First-principles data

Q: What does PBE+U give for MgZnCr$_{2}$O$_{6}$ [R3, #146]?
A: The calculated band gap on the k-point mesh, which may exceed the true gap (0 if below 0.1 eV) is 0.52 eV.

Task: estimate the PBEsol result for MnGeO$_{3}$ [R3c, #161] (under 2.5 GPa pressure) (remark: not the ground state).
Answer: magnetic moment per atom 1.00 μB per atom